DFT results

| Compound | Symmetry | Theory | Conduction-band effective mass [m₀] |
|---|---|---|---|
| HfZrPt2Sn2 | Pm | r2SCAN | 0.83 |
| NaLa3GeS7 | P63 | r2SCAN | 1.20 |
| Cs₂Zn₃SiAs₄ | C222, #21 | r2SCAN+rVV10 | 0.26 |
| BaCaPb₂Cl₈ | Pmmm, #47 | r2SCAN+rVV10 | 0.45 |